Simulation summary

β-CuRbC2, (110) facet, 6.3 Å thick film by PET-OMat-S (machine-learned potential) => surface formation energy 0.12 J/m2
BaIn2Ga2 [I4/mmm], (100) surface, 7.1 Å film by MACE-MPA-0 (machine-learned potential) => surface formation energy 0.49 J/m2
CuPt4 [I4/m, No. 87], (101) facet, 9.8 Å thick film by PBEsol => surface formation energy 2.45 J/m2
In2ZnPd8 [C2/m, No. 12], (110) facet, 11.7 Å thick film by HSE06 (remark: doubtful: it includes the strain energy of another functional's geometry) => surface formation energy 1.42 J/m2
RhZrHf4 [P4/mmm, No. 123], (110) facet, 4.5 Å thick film by PBEsol => surface formation energy 1.69 J/m2
Ta3MoAs3P [Cm], (010) surface, 8.4 Å film by PET-MAD-S 1.6 (machine-learned potential) => surface formation energy 2.45 J/m2
Sr2Cu [I4/mcm], (101) surface, 10.3 Å film by HISS (remark: doubtful: it includes the strain energy of another functional's geometry) => surface formation energy 0.37 J/m2
Sc4InGeC2 [P-6m2], (11-20) surface, 4.9 Å film by MACE-MPA-0 (machine-learned potential) => surface formation energy 1.35 J/m2
Ru [R-3m, No. 166], (0001) facet, 4.3 Å thick film by rev-vdW-DF2 => surface formation energy 2.81 J/m2
Au2Ta3 [I4/mmm, No. 139], (001) facet, 15.2 Å thick film by r2SCAN => surface formation energy 1.79 J/m2
CaYRh4Sn2 [P-6m2], (11-20) surface, 4.4 Å film by HSE06 (remark: doubtful: it includes the strain energy of another functional's geometry) => surface formation energy 1.32 J/m2
La2AsSe [P4/mmm, No. 123], (110) facet, 6.1 Å thick film by HISS (remark: doubtful: it includes the strain energy of another functional's geometry) => surface formation energy 0.62 J/m2
GaPd2Ba [R-3m, No. 166], (11-20) facet, 13.1 Å thick film by SOGGA (remark: doubtful: it includes the strain energy of another functional's geometry) => surface formation energy 1.00 J/m2
Zr4GeC2S [P-6m2, No. 187], (11-20) facet, 5.0 Å thick film by r2SCAN+D3(BJ) (remark: doubtful: it includes the strain energy of another functional's geometry) => surface formation energy 2.42 J/m2
Mn2Ca2P2N [C2/m, No. 12], (010) facet, 3.7 Å thick film by HSE06 (remark: doubtful: it includes the strain energy of another functional's geometry) => surface formation energy 1.36 J/m2
Ga3Ta5 [I4/mcm, No. 140], (101) facet, 11.3 Å thick film by PBEsol => surface formation energy 2.47 J/m2
MoRh2Cu [I4/mmm], (100) surface, 7.7 Å film by MACE-MPA-0 (machine-learned potential) => surface formation energy 2.34 J/m2
alpha-PbO2-type MgF2, (010) facet, 8.3 Å thick film by HSE06 => surface formation energy 0.75 J/m2
BaO [P63/mmc], (10-10) surface, 11.7 Å film by HSEsol (remark: doubtful: it includes the strain energy of another functional's geometry) => surface formation energy 0.51 J/m2
Pb2SrF6 [Immm, No. 71], (100) facet, 8.3 Å thick film by r2SCAN+rVV10 => surface formation energy 0.49 J/m2
Ga6P5Sb [Cm, No. 8], (010) facet, 5.9 Å thick film by HSE06 => surface formation energy 0.92 J/m2
Li2NiO2 [P-3m1], (0001) surface, 4.9 Å film by PBEsol => surface formation energy 0.43 J/m2
AuLaAs [P63/mmc, No. 194], (11-20) facet, 6.6 Å thick film by HSE06 (remark: doubtful: it includes the strain energy of another functional's geometry) => surface formation energy 0.85 J/m2
Cd3PbSe2Te2 [Amm2, No. 38], (010) facet, 5.0 Å thick film by MS-PBEl (remark: doubtful: it includes the strain energy of another functional's geometry) => surface formation energy 0.24 J/m2